DFT results

formula  symmetry  case  method  remark  heat of formation [eV per atom]
PdTeI2  P2_1/m  two-dimensional (2D) nanosheet, 1 ML  TM  doubtful: it includes the strain energy of another functional's geometry  -0.36
Ta3VFe4P4  Pm  -  MS1  doubtful: it includes the strain energy of another functional's geometry  -0.72
Al3Ga3PAs5  R3  -  r²SCAN  -  -0.54
La3In2Ga2  C2/m  -  PET-OMAD-S (machine-learned potential)  -  -0.57
NbPtGe  Pnma  -  SevenNet-l3i5 (machine-learned potential)  -  -0.55
HfVZrCrN4  Pmm2  -  LDA  doubtful: it includes the strain energy of another functional's geometry  -1.75
Sr3NBi  P63/mmc  -  r2SCAN+SOC  doubtful: it includes the strain energy of another functional's geometry  -1.04
RbNa2Bi  Fm-3m  -  optB88-vdW  doubtful: it includes the strain energy of another functional's geometry  -0.45
SrAs2S4  P1  -  AM05  -  -0.63
Cu3AgAl4O8  R-3m  -  PBEsol  -  -2.08
MgIn6Sn2  P-3m1  -  MACE-MPA-0 (machine-learned potential)  -  0.01
Ca3Mg3In2  P-62m  -  HSE06  doubtful: it includes the strain energy of another functional's geometry  -0.22
BaAg2Sb2  P4/nmm  -  r2SCAN+SOC  -  -0.58
Co4Cu  I4/m  -  HSE06  doubtful: it includes the strain energy of another functional's geometry  0.01
Sc5As4S  Immm  -  PBEsol  -  -1.55
Hf4PdCu  P4/mmm  -  HSE06  doubtful: it includes the strain energy of another functional's geometry  -0.35